1. Ca12Al14O33 (I-4): revPBE+D3 (remark: without LO-TO splitting) ω_max(Γ) 910 cm-1
2. K3GdF6 (P21/c): optB88-vdW (remark: without LO-TO splitting) ω_max(Γ) 450 cm-1
3. Nb2AlC MAX phase (P63/mmc): OFR2 (remark: without LO-TO splitting) ω_max(Γ) 635 cm-1
4. chalcopyrite-type zinc tin phosphide: r2SCAN+rVV10 (remark: without LO-TO splitting) ω_max(Γ) 360 cm-1